DFT results

r2SCAN predicts that ordered Cd0.2Hg0.8Se0.3S0.1Te0.6 [Pm] has an alloy formation enthalpy from the R3m parent compounds CdHg4Se2Te3 and CdHg4S2Te3 of 0.321 meV per atom.